Calculated properties

- lanthanum-substituted ZrO2 in the ferroelectric o-phase (Pca21) with a cation doping level of 6.25%, a compensating vacancy concentration of 1.56% of O sites and sequential dopant filling of adjacent (001) cation layers, stress-free, Zr30La2O63 cell, uniform polarization reversal with the polar and spacer layers swapping roles: DFT-PBEsol (remark: not checked against measurements) switching barrier 39.9 meV per formula unit, energy of the reversed state relative to the start, with the dopants left in place 12.8 meV per formula unit, spontaneous polarization (half the charge switched along c) 50.2 μC/cm²
- Hf0.5Zr0.5O2:(Ga,Ta) in the polar Pca2₁ phase, on 6.25% and 6.25% of cation sites respectively, stress-free, one quasi-random Hf14Zr14Ga2Ta2O64 cell, uniform polarization reversal with the polar and spacer layers swapping roles: HSE06 on r2SCAN+rVV10 geometries (remark: not checked against measurements; may be too low, as this method's own top may lie elsewhere; another path to the same state is lower) switching barrier 24.0 meV per formula unit